First-principles data

SiH2N(C(CH3)(NCH3))(CH3)* → SiHN(C(CH3)(NCH3))(CH3)* + H* on the Si-terminated IrSi(011) surface (b < a < c) / rev-vdW-DF2 (remark: the saddle has no imaginary mode on a rigid slab; the barrier may be too low, as DFT didn't follow the whole path) / TS Si···H distance (bond cleavage): 2.29 Å / Bader charge on the adsorbate in the transition state (net): 0.51 e / ZPE difference between transition state and initial state: -0.05 eV
a-Al2O3 surface, F surface density 7.2 nm⁻², reaction Al(Me2amd)* + F* + H(Me2amd)(g) → Al(Me2amd)2* + HF(g) (Me2amd = N,N'-dimethylacetamidinate) at a top Al atom (originally bonded to 2 O and 2 F), 1.11 nm² supercell / rev-vdW-DF2//r2SCAN+rVV10 (remark: not checked against measurements; crowded by its periodic images; one patch of a glass that a learned potential made; the surface is metastable, as it has a lower form) / energy change on ligand uptake: 0.63 eV
clean (0001) facet of Ru, reaction [C2H5O]* + MoCl5 → Cl* + [C2H5O]MoCl4 at a full inhibitor layer of ethanol (bound by EtOH → C2H5O* + ½ H2; 5.7 per nm²), 10 Pa gas pressure, 1.57 nm² cell / transition-state theory on optB88-vdW//r2SCAN+rVV10 (remark: not checked against measurements; a lower path may exist; from a constrained structure, not a true saddle; the adsorbed precursor is ionized, so this holds only at about one per cell; the products lie above the transition state; the separated products may be too high; the top may be a constrained point on the way into the layer; with estimated vibrations) / log10(r_net / s⁻¹) per site at 250 °C, competing reactions neglected: 2.8 / log10(r_net / s⁻¹) per site at 400 °C, competing reactions neglected: 3.3 / log10(r_net / s⁻¹) per site at 550 °C, competing reactions neglected: 2.7
amorphous phase of In-Ga-Zn-O with 1:1:2 cation stoichiometry, Zn atom (bonded to 4 O; 3.59 Å from the defect) at an O vacancy holding two H (charge +2; as one H on metal and a hydroxyl; the missing O was bonded to 1 In and 3 Zn; nearest metals Zn at 2.0 Å, Zn at 2.0 Å, In at 2.1 Å, Zn at 2.4 Å and Zn at 3.6 Å) / HSE06 on r2SCAN geometries (remark: such values missed their lab check; a learned potential made the glass) / ⁶⁷Zn quadrupole coupling constant (C_Q): -26.5 MHz
4H-SiC, interstitial nitrogen next to interstitial nitrogen (N(i)–N(i)), 4H polytype, charge -1, spin 1/2, about C1 symmetry, nucleus: N with 1 C at 1.40 Å and 2 Si at 1.68 to 1.76 Å, part of the defect, 2.17 Å from the atom with the most spin / DD-PBE0 on HSE06 geometries (remark: this charge is never the stable one) / isotropic hyperfine parameter A_iso of ¹⁴N: 1.92 MHz / nitrogen-14 anisotropic hyperfine parameter (A∥ − a)/2: 3.96 MHz / ¹⁴N NQCC: 2.28 MHz / net unpaired spin inside the atomic Voronoi polyhedron: 0.074 electrons
YAl3N4 [Cm], Fe on Al's site, an ordered alloy, on the 2a site with 4 N neighbours at a mean 1.96 Å, in the growth that favours it most, with chemical potentials relative to the elements of 0 eV for Fe and -2.23 eV for Al / r2SCAN with HSE06 band edges (remark: the host itself is unstable; the chemical potentials are unsure; not checked against measurements) / E_form (EF at midgap): 0.70 eV
zircon-type HfSiO4, interstitial tungsten (W(i)) / DD-RSH-CAM (remark: a lower state may be missing; this method missed its lab check on levels) / emission FWHM at 300 K for electron capture in charge state +3: 0.70 eV
amorphous phase of In-Ga-Zn-O with 4:1:1 cation stoichiometry, H atom (of a hydroxyl; nearest O at 0.980 and 1.79 Å; its O has In at 2.13 Å (which has 5 O), In at 2.37 Å (5 O), In at 2.45 Å (6 O)) at interstitial H (charge -1; as a hydroxyl; nearest metals In at 2.4 Å, Zn at 2.5 Å, In at 2.5 Å, In at 2.8 Å and In at 2.9 Å) / r2SCAN meta-GGA (remark: such values missed their lab check, which had only other elements; a learned potential made the glass; metals trap two of the electrons, and in HSE06 such forms are almost never as stable as charge +1; includes a lasting rearrangement of the glass) / ²H QCC (C_Q): 0.247 MHz / quadrupolar asymmetry parameter ηQ: 0.06